Computed values

1. HfRhSi (Pnma): DFT (r2SCAN) density of states within about 0.4 eV of the Fermi level 0.580 states/eV per atom, shear modulus (Hill average) 108.6 GPa, Young's modulus (Hill average) 276.5 GPa, Poisson's ratio (Hill average) 0.273, longitudinal speed of sound in a polycrystal 5.631 km/s, transverse speed of sound in a polycrystal 3.148 km/s
2. ScPdAuAg (I4̄m2, no. 119), neutral antisite Au on the Sc sublattice (Au_Sc), 32 atoms/cell: r2SCAN+SOC density of states within about 0.4 eV of the Fermi level 0.404 states/eV per atom
3. La₂Cu₄AlSn₃ (C222, no. 21), In substituting for Sn (In_Sn) (4-fold site), 1 out of 9: r2SCAN+SOC density of states within about 0.4 eV of the Fermi level 0.384 states/eV per atom
4. Y₅AgSe₄ (C2/m, no. 12): DFT (r2SCAN) density of states within about 0.4 eV of the Fermi level 0.460 states/eV per atom
5. Hf₄Co₇Ge₃Si₃ (R3m, no. 160), neutral antisite Co on the Ge sublattice (Co_Ge), 34 atoms/cell: DFT-PBEsol density of states within about 0.4 eV of the Fermi level 0.431 states/eV per atom, spin polarisation near the Fermi level -0.83 %, net spin moment of the cell 2.894 μB, largest spin moment on one atom 1.520 μB
6. NbCo₂ (Fd3̄m, no. 227): AM05 density of states within about 0.4 eV of the Fermi level 1.524 states/eV per atom
7. Cs₂OsCl₅Br (I4mm, no. 107), I substituting for Br (I_Br), 1 out of 4: DFT (r2SCAN) (remark: doubtful: the cells may differ in a second way, such as a distortion that only some of them made, so their differences needn't come from the stated change) density of states within about 0.4 eV of the Fermi level 0.317 states/eV per atom, spin polarisation near the Fermi level -97.74 %
8. Mg₃Rh₃Bi (R3̄m, no. 166), As substituting for Bi (As_Bi), 1 out of 4: DFT-PBEsol density of states within about 0.4 eV of the Fermi level 0.425 states/eV per atom
9. Y₅Ge₃ (P6₃/mcm, no. 193), Li substituting for Ge (Li_Ge), 8.33% Li substitution: OFR2 density of states within about 0.4 eV of the Fermi level 0.694 states/eV per atom
10. WAl5 (C2/c), Ta substituting for W, 1 in 6: DFT (r2SCAN) density of states within about 0.4 eV of the Fermi level 0.223 states/eV per atom
11. V6WMo (Amm2), neutral V vacancy (site 2 of 4), 32-atom cell: hybrid DFT (HSE06) density of states within about 0.4 eV of the Fermi level 0.989 states/eV per atom
12. TaIrSi (Pnma, no. 62): DFT (LDA) density of states within about 0.4 eV of the Fermi level 0.325 states/eV per atom
13. TiPt₄Se₅Te₅ (P3m1, no. 156), P substituting for Te (P_Te) (site 2 of 5), 6.67% P substitution: MVS density of states within about 0.4 eV of the Fermi level 0.309 states/eV per atom, spin polarisation near the Fermi level 19.10 %, largest spin moment on one atom 0.194 μB
14. CaRu₂Zn₂B (P4/mmm, no. 123): BEEF-vdW density of states within about 0.4 eV of the Fermi level 0.626 states/eV per atom
15. SrPd2ZnGa (I-4m2): DFT (r2SCAN) density of states within about 0.4 eV of the Fermi level 0.415 states/eV per atom
16. MgTi₄InC₂ (P6̄m2, no. 187): TM density of states within about 0.4 eV of the Fermi level 0.585 states/eV per atom